DFT results

With DFT (r2SCAN), we obtain for YSc$_{2}$AlN$_{4}$ (yttrium scandium aluminum nitride) in P2/m a conduction-band effective mass of 0.26 mₑ.
Calculations on K2OsF5Br in I4mm with RPBE yield a net spin moment of 0.22 μ_B/atom.
With MACE-MPA-0+D3(BJ) (machine-learned potential), we obtain for SnGe$_{3}$Si$_{2}$N$_{8}$ in Pm (biaxially strained by +0.5% in the (010) plane) a total energy per atom referenced to zero strain of 0.695 meV per atom and a mean in-plane stress (negative in compression) of 1.755 GPa.
With optB88-vdW, we obtain for InAl$_{3}$P$_{2}$As$_{2}$ in P3m1 (cell parameters taken from GaAl$_{3}$P$_{2}$As$_{2}$) a hole eff. mass (directional harmonic avg.) of 0.272 mₑ.